Task: estimate the PBEsol on HSE06 geometries result for the In-C pair (In_Si–C_i) in diamond cubic Si (space group Fd-3m) (charge 0, spin 1/2, about Cs symmetry, nucleus: Si with 4 Si at 2.33 to 2.36 Å, 3.41 Å from the atom with the most spin, mean of 2 alike) (remark: sensitive to the k-mesh).
Answer: N↑ − N↓ in the atom's Voronoi cell 0.031 electrons